low-cristobalite SiO₂ (101) facet terminated by single silanols at 4.9/nm², N atom (in C16H41HfN4; bonded to 2 C and Hf; N-C 1.46 Å, N-Hf 2.11 Å) of reacted Hf(NEt2)4 (turned into C16H41HfN4 (with H from the slab, on O)), coverage 0.61 per nm²; r2SCAN on r2SCAN+rVV10 geometries (remark: other products may be lower); Bader charge of N (ground state): -1.27 e; Bader charge of N (with the core hole, counting its charge): -1.20 e; adsorbate's gain of Bader electrons with the core hole (which overstates the charge transfer): 0.09
reaction RhCp(CO)2* → RhCp(CO)* + CO* on Rh(111) precovered with 3.8 NH per nm², 1.57 nm² cell; harmonic transition-state theory on r2SCAN+rVV10//rev-vdW-DF2 (remark: the same calculation in rev-vdW-DF2 missed its lab check on clean surfaces' barriers; the slab's lower magnetic state isn't used; may be too fast, as any rise to the separated fragments isn't counted); log10 of the forward rate constant in s⁻¹ (200 °C): 9.8; log10 of the forward rate constant in s⁻¹ (300 °C): 10.3; log10 of the forward rate constant in s⁻¹ (400 °C): 10.7; log10 of the reaction probability per collision from the gas (300 °C, if the layer doesn't block it): 0.0
gas-phase reaction Ir(Me-amd)(CO)2 + NH3 → Ir(NH2)(CO)2 + HMe-amd, Me-amd: N,N'-dimethylacetamidinato; ωB97M-V//PBE0-D3(BJ) (remark: not checked against measurements; the saddle lies below the separated products; the reactants first form a complex; the barrier from the reactants' complex may be much higher); activation enthalpy at 298 K (one step, from separated reactants): -14.3 kJ/mol; Gibbs energy of activation at 298 K and 1 bar (one step, from separated reactants): 37 kJ/mol; Gibbs energy of activation at 500 K and 1 bar (one step, from separated reactants): 70 kJ/mol; Gibbs energy of activation at 700 K and 1 bar (one step, from separated reactants): 103 kJ/mol
clean Ru(0001), reaction Hf(NEtMe)4 → C12H31HfN4* + H* (by C-H scission; Hf(NEtMe)4 = tetrakis(ethylmethylamido)hafnium) at a full inhibitor layer of (dimethylamino)trimethylsilane (bound by SiMe3(NMe2) → SiC5H14N* + ½ H2; 1.9 per nm²), less one molecule per cell,, 1.57 nm² cell, gas at 10 Pa; transition-state theory on optB88-vdW//r2SCAN+rVV10 (remark: not checked against measurements; an unconfirmed saddle; assumes that the H is carried off; the inhibitors move aside, over an unknown barrier; with estimated vibrations); log10 of the net rate per site in s⁻¹, ignoring competing reactions (150 °C): 4.1; log10 of the net rate per site in s⁻¹, ignoring competing reactions (250 °C): 4.1; log10 of the net rate per site in s⁻¹, ignoring competing reactions (350 °C): 4.0
Si₃H₈(a) + I(a) → SiH₃SiH₂SiH₂(a) + HI(a) on Mo₃Si(110) (Si-terminated); rev-vdW-DF2 (remark: not checked against measurements; an adsorbate has partly split); reaction energy (each species adsorbed separately): 0.92 eV
a-MoO₃ with 4.1 OH/nm² (Mo native oxide model), reaction Hf(NMe2)4 → Hf(NMe2)3* + NMe2* (Hf(NMe2)4 = tetrakis(dimethylamido)hafnium) at a full inhibitor layer of (dimethylamino)trimethylsilane (bound by SiMe3(NMe2) + H* → SiC3H9* + C2H7N; 2.7 per nm²), 1.46 nm² cell; optB88-vdW//r2SCAN+rVV10 (remark: not checked against measurements; a surface atom is drawn up, over an unknown barrier; from a constrained structure, not a true saddle; one patch of a glass that a learned potential made); transition-state energy (relative to the separated reactants): -0.28 eV; activation barrier (from the adsorbed state): 0.80 eV; shift of the transition-state energy by the inhibitor (inhibited less uninhibited surface, each at its best site): 1.10 eV
one Hf atom on free-standing monolayer 1H-MoS2 with Nb in place of one Mo; r2SCAN+rVV10 (remark: this method missed its lab check; a lower state that displaces an atom of the sheet isn't counted); binding energy (at its deepest site, against the free atom, positive if bound): 4.47 eV; energy relative to bulk Hf (at its deepest site): 2.22 eV; energy relative to an adatom on the pristine sheet (at its deepest site): -1.67 eV
gas-phase dissociative electron attachment e⁻ + Si(NMe2)(OH) → Si(NMe2)⁻ + OH; B2GP-PLYP-D3(BJ)//ωB97X-D3(BJ) (remark: not checked against measurements; a ground state's spin is unsure); thermochemical threshold energy at 0 K: 5.03 eV